Calculated properties

We ran r2SCAN ΔSCF on an In atom (neighbours O at 2.07, 2.14, 2.15, 2.15 and 2.19 Å; nearest metal Zn at 3.02 Å; 2.54 Å from the defect) at an O vacancy (charge +2; the missing O was bonded to 2 In and 1 Zn; nearest metals Zn at 2.1 Å, In at 2.5 Å, In at 2.5 Å, Zn at 2.6 Å and In at 3.4 Å) in amorphous InZnO_x (In/Zn = 5/1) (remark: not checked against measurements; a learned potential made the glass; without the cell's charged background, about 0.2 eV higher per unit of positive charge) and found that its indium 3d core-level binding energy minus its mean value in the film without defects is -0.04 eV.

We ran LAK ΔSCF on r2SCAN geometries on an In atom (with a share of the trapped electrons; neighbours O at 2.14, 2.22 and 2.27 Å; nearest metal Ga at 3.00 Å; 1.71 Å from the defect) at an O vacancy holding one H (charge -1; as H on metal; the missing O was bonded to 2 In, 1 Ga and 1 Zn; nearest metals In at 1.7 Å, Ga at 2.0 Å, In at 2.4 Å, Zn at 2.7 Å and Zn at 3.4 Å) in low-density amorphous InGaZnO₄ (4.75 g/cm³) (remark: not checked against measurements; a learned potential made the glass; it may ionize in a larger cell; metals trap two of the electrons, and in HSE06 such forms are almost never as stable as charge +1; without the cell's charged background, about 0.2 eV higher per unit of positive charge) and found that its indium 3d core-level binding energy minus its mean value in the film without defects is -0.38 eV.

We ran r2SCAN ΔSCF on an In atom (with a share of the trapped electrons; neighbours O at 2.10, 2.13, 2.17 and 2.18 Å; nearest metal In at 2.91 Å; 2.94 Å from the defect) at interstitial H (charge -1; as a hydroxyl; nearest metals Zn at 2.5 Å, Zn at 2.6 Å, Zn at 2.7 Å, Zn at 2.8 Å and Zn at 2.9 Å) in amorphous In-Zn oxide (In:Zn = 1:2) (remark: not checked against measurements; a learned potential made the glass; it may ionize in a larger cell; metals trap two of the electrons, and in HSE06 such forms are almost never as stable as charge +1; includes a lasting rearrangement of the glass; without the cell's charged background, about 0.2 eV higher per unit of positive charge) and found that its indium 3d core-level binding energy minus its mean value in the film without defects is -0.36 eV.

When an In atom (with a share of the trapped electrons; neighbours O at 2.08, 2.11, 2.14 and 2.30 Å; nearest metal In at 2.86 Å; 1.54 Å from the defect) at an O vacancy (charge 0; the missing O was bonded to 4 In; nearest metals In at 1.5 Å, In at 1.9 Å, In at 2.4 Å, In at 2.6 Å and In at 3.7 Å) in amorphous oxide with a metal composition of In:Ga:Zn = 10:1:1 is calculated with HSE06 ΔSCF on r2SCAN geometries (remark: not checked against measurements; a learned potential made the glass; includes a lasting rearrangement of the glass), the indium 3d core-level binding energy minus its mean value in the film without defects is -0.31 eV.

When an In atom (with a share of the trapped electrons; neighbours O at 2.21, 2.26, 2.34 and 2.54 Å; nearest metal Ga at 3.19 Å; 1.75 Å from the defect) at an O vacancy (charge 0; the missing O was bonded to 1 In, 1 Ga and 1 Zn; nearest metals In at 1.8 Å, Ga at 2.5 Å, Zn at 2.6 Å, Zn at 2.7 Å and In at 3.3 Å) in amorphous oxide with a metal composition of In:Ga:Zn = 3:2:1 is calculated with HSE06 ΔSCF on r2SCAN geometries (remark: not checked against measurements; a learned potential made the glass; it may ionize in a larger cell), the indium 3d core-level binding energy minus its mean value in the film without defects is -1.05 eV.

When an In atom (with a share of the trapped electrons; neighbours O at 2.05, 2.09, 2.15 and 2.23 Å; nearest metal In at 2.91 Å; 2.16 Å from the defect) at an O vacancy with one H 2.6 Å away (charge -1; as H on metal; the missing O was bonded to 3 In and 1 Ga; the metals nearest to the vacant site are In at 1.7 Å, Ga at 2.2 Å, In at 2.2 Å, Ga at 2.5 Å and Ga at 3.5 Å) in amorphous InGaO_x (In/Ga = 2/1) is calculated with HSE06 ΔSCF on r2SCAN geometries (remark: not checked against measurements; a learned potential made the glass; metals trap two of the electrons, and in HSE06 such forms are almost never as stable as charge +1; without the cell's charged background, about 0.2 eV higher per unit of positive charge), the indium 3d core-level binding energy minus its mean value in the film without defects is -0.43 eV.

When an In atom (with a share of the trapped electrons; neighbours O at 2.13, 2.17, 2.22, 2.32 and 2.41 Å; nearest metal In at 2.89 Å; 2.69 Å from the defect) at interstitial H (charge -1; as a hydroxyl; nearest metals In at 2.6 Å, In at 2.7 Å, In at 2.7 Å, In at 2.7 Å and In at 2.7 Å) in amorphous In-Ga-Zn oxide (In:Ga:Zn = 4:1:1) is calculated with r2SCAN ΔSCF (remark: not checked against measurements; a learned potential made the glass; the structure isn't a minimum in HSE06; it may ionize in a larger cell; metals trap two of the electrons, and in HSE06 such forms are almost never as stable as charge +1; without the cell's charged background, about 0.2 eV higher per unit of positive charge), the indium 3d core-level binding energy minus its mean value in the film without defects is -0.14 eV.

We ran HSE06 ΔSCF on r2SCAN geometries on an In atom (with a share of the trapped electrons; neighbours O at 2.15, 2.17, 2.18 and 2.23 Å; nearest metal In at 2.96 Å; 3.28 Å from the defect) at interstitial H (charge -1; as a hydroxyl; nearest metals Ga at 2.4 Å, In at 2.5 Å, In at 2.6 Å, Ga at 3.1 Å and In at 3.2 Å) in amorphous InGaO_x (In/Ga = 1/1) (remark: not checked against measurements; a learned potential made the glass; metals trap two of the electrons, and in HSE06 such forms are almost never as stable as charge +1; includes a lasting rearrangement of the glass; without the cell's charged background, about 0.2 eV higher per unit of positive charge) and found that its indium 3d core-level binding energy minus its mean value in the film without defects is 0.09 eV.

When an In atom (with a share of the trapped electrons; neighbours O at 2.05, 2.20, 2.39 and 2.41 Å; nearest metal In at 2.88 Å; 1.31 Å from the defect) at an O vacancy (charge 0; the missing O was bonded to 2 In and 2 Zn; nearest metals In at 1.3 Å, Zn at 2.1 Å, In at 2.4 Å, Zn at 3.1 Å and Zn at 3.1 Å) in amorphous oxide with a metal composition of In:Ga:Zn = 2:1:3 is calculated with LAK ΔSCF on r2SCAN geometries (remark: not checked against measurements; a learned potential made the glass), the indium 3d core-level binding energy minus its mean value in the film without defects is -0.29 eV.

When an In atom (with a share of the trapped electrons; neighbours O at 2.02, 2.06 and 2.16 Å; nearest metal Zn at 2.70 Å; 1.62 Å from the defect) at an O vacancy (charge 0; the missing O was bonded to 1 In, 1 Ga and 1 Zn; nearest metals Ga at 1.6 Å, In at 1.6 Å, Zn at 2.0 Å, In at 3.3 Å and Zn at 3.4 Å) in amorphous In-Ga-Zn oxide (In:Ga:Zn = 2:1:2) is calculated with LAK ΔSCF on r2SCAN geometries (remark: not checked against measurements; a learned potential made the glass), the indium 3d core-level binding energy minus its mean value in the film without defects is -0.01 eV.

We ran LAK ΔSCF on r2SCAN geometries on an In atom (with a share of the trapped electrons; neighbours O at 2.03, 2.10 and 2.21 Å; nearest metal In at 2.71 Å; 3.85 Å from the defect) at interstitial H (charge -1; as a hydroxyl; nearest metals Zn at 2.4 Å, Zn at 2.7 Å, In at 2.7 Å, In at 2.9 Å and In at 2.9 Å) in amorphous oxide with a metal composition of In:Ga:Zn = 3:1:1 (remark: not checked against measurements; a learned potential made the glass; metals trap two of the electrons, and in HSE06 such forms are almost never as stable as charge +1; includes a lasting rearrangement of the glass; without the cell's charged background, about 0.2 eV higher per unit of positive charge) and found that its indium 3d core-level binding energy minus its mean value in the film without defects is -0.31 eV.

When an In atom (with a share of the trapped electrons; neighbours O at 2.10, 2.12 and 2.21 Å; nearest metal In at 2.85 Å; 2.49 Å from the defect) at interstitial H (charge -1; as a hydroxyl; nearest metals Zn at 2.4 Å, In at 2.5 Å, Zn at 2.6 Å, In at 2.8 Å and In at 3.1 Å) in amorphous In-Zn oxide (In:Zn = 2:1) is calculated with LAK ΔSCF on r2SCAN geometries (remark: not checked against measurements; a learned potential made the glass; metals trap two of the electrons, and in HSE06 such forms are almost never as stable as charge +1; includes a lasting rearrangement of the glass; without the cell's charged background, about 0.2 eV higher per unit of positive charge), the indium 3d core-level binding energy minus its mean value in the film without defects is -0.01 eV.

We ran r2SCAN ΔSCF on an In atom (neighbours O at 2.06, 2.14, 2.16 and 2.18 Å; H at 1.88 Å; nearest metal In at 3.21 Å; 1.88 Å from the defect) at an O vacancy holding one H (charge +1; as H on metal; the missing O was bonded to 4 In; nearest metals In at 1.9 Å, In at 2.2 Å, In at 2.2 Å, In at 2.7 Å and In at 3.4 Å) in glassy In₂O₃ (remark: not checked against measurements; a learned potential made the glass; without the cell's charged background, about 0.2 eV higher per unit of positive charge) and found that its indium 3d core-level binding energy minus its mean value in the film without defects is 0.29 eV.

We ran r2SCAN ΔSCF on an In atom (with a share of the trapped electrons; neighbours O at 2.06, 2.12, 2.36 and 2.36 Å; nearest metal Ga at 2.60 Å; 3.05 Å from the defect) at interstitial H (charge -1; as a hydroxyl; nearest metals Ga at 2.5 Å, Ga at 2.6 Å, In at 2.8 Å, In at 3.0 Å and In at 3.1 Å) in amorphous InGaO_x (In/Ga = 1/2) (remark: not checked against measurements; a learned potential made the glass; metals trap two of the electrons, and in HSE06 such forms are almost never as stable as charge +1; includes a lasting rearrangement of the glass; without the cell's charged background, about 0.2 eV higher per unit of positive charge) and found that its indium 3d core-level binding energy minus its mean value in the film without defects is -0.27 eV.

We ran LAK ΔSCF on r2SCAN geometries on an In atom (neighbours O at 2.09, 2.13, 2.16 and 2.45 Å; H at 1.74 Å; nearest metal Zn at 3.29 Å; 1.74 Å from the defect) at interstitial H (charge -1; as H on metal; nearest metals In at 1.7 Å, Zn at 2.7 Å, Zn at 2.9 Å, Ga at 3.3 Å and Ga at 3.8 Å) in amorphous oxide with a metal composition of In:Ga:Zn = 2:3:1 (remark: not checked against measurements; a learned potential made the glass; usually not the lowest form at this charge; includes a lasting rearrangement of the glass; without the cell's charged background, about 0.2 eV higher per unit of positive charge) and found that its indium 3d core-level binding energy minus its mean value in the film without defects is -0.16 eV.

When the nearest metal to an H on metal at an O vacancy holding one H (charge +1) in amorphous oxide with a metal composition of In:Ga:Zn = 2:1:1 is calculated with r2SCAN ΔSCF (remark: not checked against measurements; a learned potential made the glass; without the cell's charged background, about 0.2 eV higher per unit of positive charge; some sites include a lasting rearrangement of the glass), the In 3d XPS binding-energy shift from the element's average in the defect-free film (mean over 9 In-occupied sites) is 0.14 eV, the lowest In 3d binding energy shift among 9 In sites with respect to the In average in the defect-free film is -0.27 eV, the E_b(In 3d, highest of 9 In sites) − E_b(In 3d, defect-free film mean) is 0.35 eV, the ΔBE(In 3d) vs. the defect-free film's In mean, avg. of the 6 sites bonded to 4 O + 1 H is 0.18 eV, the ΔBE(In 3d) vs. the defect-free film's In mean, avg. of the 3 sites bonded to 5 O + 1 H is 0.06 eV and the Zn 2p XPS binding-energy shift from the element's average in the defect-free film (mean over 7 Zn-occupied sites) is 0.42 eV.

When an In atom (with a share of the trapped electrons; neighbours O at 2.13, 2.20, 2.21, 2.25 and 2.33 Å; nearest metal In at 3.02 Å; 2.36 Å from the defect) at an O vacancy holding one H (charge -1; as H on metal; the missing O was bonded to 4 In; nearest metals In at 1.7 Å, In at 2.3 Å, In at 2.4 Å, In at 2.7 Å and In at 3.2 Å) in amorphous InGaO_x (In/Ga = 3/1) is calculated with HSE06 ΔSCF on r2SCAN geometries (remark: not checked against measurements; a learned potential made the glass; it may ionize in a larger cell; metals trap two of the electrons, and in HSE06 such forms are almost never as stable as charge +1; without the cell's charged background, about 0.2 eV higher per unit of positive charge), the indium 3d core-level binding energy minus its mean value in the film without defects is -0.64 eV.

When an In atom (with a share of the trapped electrons; neighbours O at 2.10, 2.15, 2.18 and 2.58 Å; nearest metal Zn at 2.65 Å; 4.13 Å from the defect) at interstitial H (charge -1; as a hydroxyl; nearest metals Zn at 2.5 Å, Zn at 2.6 Å, Ga at 2.6 Å, Zn at 2.7 Å and Zn at 3.0 Å) in amorphous oxide with a metal composition of In:Ga:Zn = 5:1:6 is calculated with HSE06 ΔSCF on r2SCAN geometries (remark: not checked against measurements; a learned potential made the glass; it may ionize in a larger cell; metals trap two of the electrons, and in HSE06 such forms are almost never as stable as charge +1; includes a lasting rearrangement of the glass; without the cell's charged background, about 0.2 eV higher per unit of positive charge), the indium 3d core-level binding energy minus its mean value in the film without defects is -0.24 eV.

We ran r2SCAN ΔSCF on an In atom (with a share of the trapped electrons; neighbours O at 2.20, 2.25, 2.26, 2.27 and 2.38 Å; nearest metal Zn at 2.72 Å; 2.13 Å from the defect) at an O vacancy with one H 3.5 Å away (charge -1; as H on metal; the missing O was bonded to 1 In and 3 Zn; the metals nearest to the vacant site are Zn at 1.5 Å, Zn at 2.0 Å, Zn at 2.1 Å, In at 2.1 Å and In at 3.5 Å) in amorphous In-Zn oxide (In:Zn = 1:3) (remark: not checked against measurements; a learned potential made the glass; it may ionize in a larger cell; metals trap two of the electrons, and in HSE06 such forms are almost never as stable as charge +1; without the cell's charged background, about 0.2 eV higher per unit of positive charge) and found that its indium 3d core-level binding energy minus its mean value in the film without defects is -0.35 eV.